orthorhombic Na₂HgGeO₄ in Pmn2₁; r2SCAN + spin-orbit coupling; VB spin splitting: 67 meV; valence-band spin-splitting coefficient α: 0.35 eV Å; conduction-band spin splitting: 0.00 meV